| compound | symmetry | case | functional | change in volume [%] |
|---|---|---|---|---|
| tetragonal Ga$_3$B$_4$P$_7$ | I$\bar{4}$m2 | at a pressure of 6 GPa | hybrid DFT (HSE06) | -4.248 |
| ScAlN2 | R3m | at 3 GPa | DFT (r2SCAN) | -1.697 |
| Al5N2PAs2 | R3m | at 4 GPa | DFT (r2SCAN) | -3.596 |
| tetragonal IrIn$_6$ intermetallic | P4/mmm | at a pressure of 1 GPa | DFT (r2SCAN) | -1.634 |